| Formula | Case | Method | Remark | log10 γ (reaction probability per gas-phase collision with the surface, no blocking by the layer, 300 °C) |
|---|---|---|---|---|
| conversion of adsorbed N2H4 to adsorbed NH2NH plus adsorbed hydrogen on Ru(0001) covered beforehand by 2.0 TMM per nm² | 1.02 nm² cell, tmm: trimethylenemethane | harmonic transition-state theory on optB88-vdW//rev-vdW-DF2 | the same calculation in rev-vdW-DF2 missed its lab check on clean surfaces' barriers; any barrier to entering the layer is left out | 0.0 |